At the PET-OMAD-S (machine-learned potential) level, Au replacing Pd in A15 Ti$_3$Pd (1 out of 8) shows a substitution energy E$_{sub}$ of -0.14 eV. At the AM05 level, L12 FePd$_3$ shows a calculated band gap of 0.00 eV. Measurements on it find a band gap of 0 eV (a metal, no gap). At the MACE-MPA-0 (machine-learned potential) level, Cd substituting for Al (7-fold site) in SrZn2Al5 [Immm] (1 in 20) shows a substitution energy E$_{sub}$ of 0.10 eV. According to PBEsol, a (010) slab of Ca2 Se4 Sn1 [Pbam, no. 55] (17.5 Å thick layer) has an E$_{vac}$ − E$_{VBM}$ of 5.17 eV. At the HSE06 level, PbCl3 [Fm-3m] shows a V/N of 38.8 Å³ per atom. According to HSE06, the (010) surface of Ba2Mg2Ga [C2/c] (11.1 Å film) has an E$_{vac}$ − E$_F$ of 2.95 eV. According to vdW-DF2, Ag replacing Ru in Co3 La2 Ru1 [P6$_3$/mmc, no. 194] (1 out of 6) has a N(E) within ~0.4 eV of E$_F$ of 1.625 states/eV per atom. According to r²SCAN, a (100) slab of Br5 Fr2 Nb1 Se1 [I4mm, no. 107] (15.1 Å thick layer) has a CBM depth below vacuum of 4.69 eV.